Simulation summary

When AgBiNCl in R3m is calculated with LDA, the theoretical E_g^dir is 1.313 eV.
We ran GFN1-xTB (tight binding) on Ag3CuCl2Br2 in R-3m (at a pressure of 3 GPa) and found that its average volume per atom is 20.9 Å³ per atom.
When ordered Si0.5Ge0.5ZrO4 in Pmm2 (at a pressure of 0.5 GPa) is calculated with HSE06@PBE, the theoretical E_g^dir is 3.124 eV.
We ran PBEsol on FeRu in Pm-3m (-1% biaxial strain in the (001) plane) and found that its calculated density is 10.44 g/cm3, its mean distance to the closest neighbouring atom is 2.531 Å, its minimum distance from Ru to its nearest neighbors is 2.531 Å, its maximum first-shell bond length around ruthenium is 2.531 Å and its out-of-plane strain normal to (001) is 2.116 %.
When Al2HgSn in Cm is calculated with PBEsol, the average volume per atom is 20.9 Å³ per atom.
When tetragonal tin monophosphide (under biaxial strain of -3% in the (001) plane) is calculated with PBE, the lowest zone-center optical phonon frequency (negative if imaginary) is 236.1 cm⁻¹.
We ran LDA on Ge2V2Te5 in P-3m1 and found that its electronic DOS in a window of about ±0.2 eV centered on the Fermi energy is 0.858 states/eV per atom, its electron spin polarization in an energy window around E_F is 95.06 % and its maximum spin magnetic moment on a single atom is 2.547 μ_B.
When Mn6Ga2CN in P4/mmm (-0.75% uniaxial strain parallel to [001]) is calculated with PBE, the net magnetic moment μ is 0.71 μB per atom.
We ran HSE06@PBE on Mo4S5Te3 in Pm (+3% uniaxial strain along [010]) and found that its theoretical band gap E_g is 0.65 eV.
When InAlGa2N3P in Pm is calculated with PBE, the theoretical band gap E_g is 0.00 eV.
We ran PET-OMat-S (machine-learned potential) on CoIr in P4/nmm (P4/nmm ordering, 50% unlike pairs) and found that its formation energy per atom is 0.05 eV per atom.
We ran r²SCAN+D3(BJ) on AlBN2 in Imm2 (+1.6% uniaxial strain parallel to [010]) and found that its average volume per atom is 9.7 Å³ per atom.